Compound, Space group, Case, Theory, Remark, Result
H⁺ loss from the rearranged gas-phase AsH(SiH3)⁺ ion to give As(SiH3), -, -, ωB97M-V//ωB97X-D3(BJ), not checked against measurements, ΔE of dissociation at 0 K 8.33 eV
clean (110) surface of molybdenum, -, "H2 adsorbed on a full inhibitor layer of hexanethiol (bound by HexSH → C6H13* + S* + ½ H2; 2.6 per nm²), 1.54 nm² of surface per supercell", r2SCAN+rVV10, this method missed its lab check on layers' densities and losses, energy change on adsorption of the intact molecule (negative if bound) -0.06 eV
zinc-blende GaAs, F-43m, "hafnium replacing gallium, M_tot = 0 μ_B at q = +1, M_tot = 1 μ_B at q = 0", HSE06, -, mass-weighted lattice relaxation ΔQ between the +1 and 0 charge states 1.26 amu^½ Å; largest shift in atomic position between the relaxed +1 and 0 charge states 0.03 Å
aqueous hydrolysis of the silicon–nitrogen bond by H2O in silicon nitride modeled as the Si(OH)3-NH2 cluster, -, "3 additional explicit water molecules, pure water, associative mechanism", ωB97M-V/C-PCM//B3LYP-D4, this method missed its lab check; ωB97M-V's Si-N barriers are far below those from measured etch rates, maximum Gibbs energy rise from the reactants or any minimum to a later transition state at 25 °C 53.3 kJ mol⁻¹; per-bond log10 TST rate (rate in s⁻¹) in water alone at T = 25 °C 3.5
gas-phase dissociative ionization e⁻ + GeMe3Cl → GeMe2Cl + CH3⁺ + 2 e⁻, -, -, PBE0-D3(BJ)//ωB97X-D3(BJ), not checked against measurements, thermochemical threshold at 0 K 13.31 eV
amorphous HfO2 film on amorphous InGaZnO4, -, In atom (bonded to 5 O at 2.08 to 2.18 Å; 2.6 Å from the defect's centre; 4.5 Å into the amorphous InGaZnO4 from the interface) at an O vacancy (charge 0; 5.2 Å into the amorphous InGaZnO4 from the interface) in a stack, r2SCAN ΔSCF on HSE06 geometries, atoms' shifts narrowly missed their lab check; one small model of the interface, change in the same atom's In 3d binding energy on introducing the defect 0.24 eV
AlH2(CH3) adsorbed on Al-terminated Al3Ta(110), -, -, r2SCAN+rVV10//rev-vdW-DF2, the same calculation in rev-vdW-DF2 missed its lab check on binding energies, "harmonic-oscillator adsorption free energy at 10 Pa, 200 °C -1.10 eV; harmonic-oscillator adsorption free energy at 10 Pa, 300 °C -0.83 eV; harmonic-oscillator adsorption free energy at 10 Pa, 400 °C -0.56 eV"
bare Ag(111), -, "ordered monolayer of the carboxylic acid C19H38O2 (R-COOH → RCOO* + ½ H2, R = octadecyl)", optB88-vdW on rev-vdW-DF2 geometries, this kind of calculation missed its lab check, "grafting density σ with minimum energy per molecule (σ = 3.97, 4.63 or 5.56) 5.56 molecules/nm²"